HfTe (space group P-6m2, No. 187) by TM -> D(E) averaged from about 0.2 eV below to about 0.2 eV above E_F 0.118 states/eV per atom
InAl2NAs2 (space group Imm2, No. 44), -2.25% isotropic strain within the (100) plane by HSE06 -> theoretical energy band gap 1.05 eV
Tl3PS3 (space group R3m, No. 160) by MS0 -> harmonic mean of the directional hole effective masses 0.700 m_0
RbKMgH4 (space group I4mm, No. 107), pressurized to 10 GPa by r²SCAN -> lattice constant a 3.754 Å, c-axis lattice parameter 12.68 Å, ρ 2.841 g cm⁻³, average nearest-neighbor distance 2.072 Å, min. Rb–1NN distance 2.520 Å, maximum distance from Rb to its first-shell neighbors 2.718 Å
PtCd5 (space group Cmmm) by HSE06 -> wavenumber of the lowest-lying optical phonon at the Brillouin zone centre (negative if imaginary) 63.85 cm^-1
Pb3GeO8 (space group R-3) by rev-vdW-DF2 -> enthalpy of formation -1.12 eV/atom
Ta2V2GeSi (space group P4mm, No. 99) by GGA-PBEsol -> D(E) averaged from about 0.2 eV below to about 0.2 eV above E_F 0.539 states/eV per atom, Drude plasma energy ħω_p averaged over directions 3.783 eV, unscreened plasma energy in the basal plane 3.795 eV, Drude ħω_p (c-axis component) 3.760 eV, orientationally averaged ρλ figure of merit 14.72 10⁻¹⁶ Ω m², ρλ figure of merit for basal-plane transport 14.94 10⁻¹⁶ Ω m²
BaSr3H4N4 (space group Imm2, No. 44) by GGA-PBEsol -> v_L (polycrystal) 3.911 km s⁻¹, v_t (polycrystal) 1.771 km s⁻¹, Debye temperature derived from elastic moduli 238.8 K